DFT results

Mo1 W6 (Fmmm, #69) was studied in DFT-PBEsol, where its density of states N(E) averaged over approximately EF ± 0.2 eV equals 0.503 states/eV per atom. The (112̄0) surface of Cu1 Dy1 Si1 (P6₃/mmc, #194) (6.1 Å thick) was studied in DFT-PBEsol, where its density of states N(E) averaged over approximately EF ± 0.2 eV equals 2.758 states/eV per atom, its spin polarisation in the vicinity of the Fermi level equals -69.34 % and its largest local magnetic moment (spin contribution) equals 4.751 Bohr magnetons. The (100) surface of Ag1 Au4 Pd4 (I4/mmm, #139) (8.4 Å thick) was studied in DFT-PBEsol, where its density of states N(E) averaged over approximately EF ± 0.2 eV equals 0.924 states/eV per atom. The (100) surface of Co1 Hf1 Si1 (P4/nmm, #129) (9.2 Å thick) was studied in HISS, where its density of states N(E) averaged over approximately EF ± 0.2 eV equals 0.271 states/eV per atom. The (110) surface of Ge1 In2 S1 Te2 (I4mm, #107) (11.8 Å thick) was studied in HISS (remark: doubtful), where its density of states N(E) averaged over approximately EF ± 0.2 eV equals 0.208 states/eV per atom. The (100) surface of Rh2 Sn1 Ti1 (I4/mmm, #139) (6.1 Å thick) was studied in DFT-PBEsol, where its density of states N(E) averaged over approximately EF ± 0.2 eV equals 0.910 states/eV per atom. Within DFT-HSE06, Ag1 W7 (Cmmm, #65) is found to have a density of states N(E) averaged over approximately EF ± 0.2 eV of 0.379 states/eV per atom. Within DFT-HSE06, the (100) surface of Al1 Si1 Ta4 (I422, #97) (9.3 Å thick) is found to have a density of states N(E) averaged over approximately EF ± 0.2 eV of 0.586 states/eV per atom.